Simulation summary

Cu$_2$HgSiTe$_4$ [Pmn2$_1$] by r2SCAN -> enthalpy of formation -0.15 eV/atom
Ag2GeSTe2 [Cmc21] by PET-OMAD-S+D3(BJ) (machine-learned potential) -> enthalpy of formation -0.01 eV/atom
Co$_5$Ni [Cmmm] by r2SCAN (remark: doubtful: it includes the strain energy of another functional's geometry) -> enthalpy of formation 0.00 eV/atom
Zn2InAl3O8 [Cm] by HSE06@PBE -> calculated band gap 4.15 eV
U2Pt2Sn [P4/mbm] by CHGNet 0.3.0 (machine-learned potential) -> volume per atom 22.1 Å3/atom
NbW [Amm2], uniaxially strained by +1.6% along [001] by r2SCAN -> volume per atom 16.9 Å3/atom
BaSrTiS$_4$ [I4mm] by TASK -> calculated lowest direct bandgap 0.570 eV
PdCu4 [P42/m] by vdW-DF3-opt1 -> DOS near E$_F$ (about ±0.4 eV) 0.320 states/eV per atom
stannite-type Cu$_2$ZnGeTe$_4$, -0.5% isotropic strain within the (110) plane by N12 -> total energy per atom referenced to zero strain 0.526 meV/atom, average in-plane normal stress (+ tensile, − compressive) -0.488 GPa
MoIn2SbO8 [Cmmm] by r2SCAN -> electron effective mass m* 0.69 m_e
FePtNi$_{14}$ [Amm2] by r2SCAN -> DOS near E$_F$ (about ±0.4 eV) 1.038 states/eV per atom, electron spin polarization in an energy window around E$_F$ -72.99 %, largest local magnetic moment (spin contribution) 3.203 μB
MgNi$_4$Zn$_3$ [P4/mmm] by HSE06 -> bulk modulus B 135 GPa
YCuPb [P63/mmc] by SevenNet-0 (machine-learned potential) -> enthalpy of formation -0.37 eV/atom
C$_{34}$H$_{28}$N$_4$ [C2/m], under an applied pressure of 3 GPa by r²SCAN+D3(BJ) -> lowest zone-centre optic mode frequency (negative when imaginary) 24.26 cm⁻¹
BaSr$_4$Sc [Amm2] by BEEF-vdW (remark: doubtful: it includes the strain energy of another functional's geometry) -> enthalpy of formation 0.21 eV/atom
cubic ScPb$_2$TaO$_6$ [Fm$\bar{3}$m] by BEEF-vdW (remark: doubtful) -> harmonic mean of the directional hole effective masses 1.747 m_e
YScIn$_6$ [P4/mmm] by HSE06 (remark: doubtful: it includes the strain energy of another functional's geometry) -> enthalpy of formation -0.45 eV/atom
GeCu2O4 [C2/c], -0.5% biaxial strain in the (110) plane by r2SCAN -> calculated lowest direct bandgap 1.455 eV
Ba3Au2Zn2P4 [P-3m1], -1% biaxial strain in the (0001) plane by MACE-MPA-0 (machine-learned potential) -> volume per atom 24.3 Å3/atom
Ti2Pt6B [Fm-3m] by MACE-MPA-0 (machine-learned potential) -> v$_L$ (polycrystal) 3.986 km/s, v$_t$ (polycrystal) 1.432 km/s, Debye temperature Θ$_D$ from the average sound velocity 196.9 K
wurtzite-stannite Cu2CdGeS4 [Pmn21], -1.6% uniaxial strain along [001] by sX-LDA -> calculated band gap 1.84 eV [observed: unstrained Cu2CdGeS4 (wurtz-stannite, Pmn21): band gap 2.0 eV (300 K, average or recommended value)]
CoRhCl6 [R-3], at 6 GPa by r²SCAN+SOC (remark: doubtful: the run may have ended in a false, metastable or unconverged electronic or spin state) -> calculated band gap 0.00 eV
fcc Ir [Fm-3m], -1.5% biaxial strain in the (110) plane by MS2 -> DOS near E$_F$ (about ±0.2 eV) 0.845 states/eV per atom, Fermi velocity averaged over the Fermi surface 8.286 10⁵ m/s, total energy per atom referenced to zero strain 17.64 meV/atom, average in-plane normal stress (+ tensile, − compressive) -13.79 GPa
TiZnGa [P6$_3$/mmc] by HSE06 -> elastic tensor component C$_{33}$ 224.7 GPa, elastic tensor component C$_{44}$ 90.52 GPa, Poisson's ratio (Hill) 0.215, v$_L$ (polycrystal) 5.937 km/s, v$_t$ (polycrystal) 3.576 km/s, Debye temperature Θ$_D$ from the average sound velocity 475.5 K